the reaction Ru(cymene)(tmm)* → Ru(cyclo[C(CH(CH3)2)CHCHC(CH2)CHCH])(tmm)* + H* on Ru(0001) precovered with 10.1 H per nm² (1.59 nm² cell, cymene: p-cymene, tmm: trimethylenemethane) was studied in harmonic transition-state theory on rev-vdW-DF2 (remark: this method missed its lab check on clean surfaces' barriers; the search may have missed a lower arrangement of the layer; any barrier to entering the layer is left out; may be too fast, as any rise to the separated fragments isn't counted), where its base-10 logarithm of the reaction probability per incident gas molecule at 300 °C, if not blocked by the layer equals 0.0. MoO₂Cl₂(a) → MoO₂Cl(a) + Cl(a) on Si-terminated t-MoSi₂(112) predosed to a coverage of 12.1 O atoms/nm² (1.24 nm² cell) was studied in harmonic transition-state theory on r2SCAN+rVV10//rev-vdW-DF2 (remark: the same calculation in rev-vdW-DF2 missed its lab check on clean surfaces' barriers; the layer has a lower arrangement that the search missed; the saddle has no imaginary mode on a rigid slab; the surface itself rearranges; the layer rearranges into a higher form than its reference, and a lower one may exist; may include a further rebuilding of the surface; DFT didn't follow the whole path), where its base-10 logarithm of the reaction probability per incident gas molecule at 300 °C, if not blocked by the layer equals -9.6. Within harmonic transition-state theory on RPBE//rev-vdW-DF2, the elementary step SiI₃N(CH₃)₂* → N(CH₃)₂* + SiI₃* over the Si termination of C49-TiSi₂(021) indexed with a < c < b (remark: only an estimate, as no saddle converged) is found to have a log10 of the reaction probability per gas-surface collision at 300 °C of -23.2. Within harmonic transition-state theory on rev-vdW-DF2, MoOCl₄* → MoOCl₃* + Cl* on Mo(110) precovered with 5.3 NH/nm² (1.12 nm² cell) (remark: this method missed its lab check on clean surfaces' barriers; the layer rearranges into a higher form than its reference, and a lower one may exist; no saddle, as the path falls straight to the products; may be too fast, as any rise to the separated fragments isn't counted) is found to have a base-10 logarithm of the reaction probability per incident gas molecule at 300 °C, if not blocked by the layer of 0.0.